{"compound": "As1 N2 S1 Zr4", "space_group": "P-6m2", "method": "DFT-r2SCAN", "imaginary part of the interband dielectric function at 3 eV": 13, "imaginary part of the interband dielectric function at 5 eV": 6.4}